Computed values

Task: estimate the optB88-vdW//rev-vdW-DF2 result for the surface reaction cyclo[CH$_{2}$CH$_{2}$CHCHCH](ads) → CpH(ads) + H(ads) on Mo(321) (remark: not checked against measurements).
Answer: reaction energy for separately adsorbed reactants and products -0.40 eV

Q: What does optB88-vdW//r2SCAN+rVV10 give for the reaction RuO4 → RuO4* (between the inhibitors) at a full inhibitor layer of butanoic acid (bound by nPrCOOH → C4H7O2* + ½ H2; 6.1 per nm²), less one molecule per cell, on clean Cu(111) (surface cell area 1.48 nm²) (remark: not checked against measurements; the inhibitors move aside, over an unknown barrier)?
A: The reaction energy from the separated reactants to the adsorbed products is -2.24 eV.

Task: estimate the rev-vdW-DF2 result for the reaction Ti(N(CH3)2)3(Cp)* → Ti(N(CH3)2)3* + (Cp)* on Al-terminated Al3Ti(110) (remark: this method puts whole depositions too far uphill).
Answer: reaction energy for separately adsorbed reactants and products -0.91 eV

Q: What does RPBE//r2SCAN+rVV10 give for the reaction WF5* → WF4* + F* (further dissociation; following WF6 → WF5* + F*; the grafted W is bonded to three Ru of the surface) on clean Ru(0001) (1.01 nm² supercell) (remark: not checked against measurements)?
A: The ΔE$_{rxn}$ is -0.48 eV.